Q: What does r2SCAN+U give for triclinic V$_{15}$HfCa$_{16}$O$_{48}$ [P$\bar{1}$]?
A: The volume is 10.9 Å3/atom.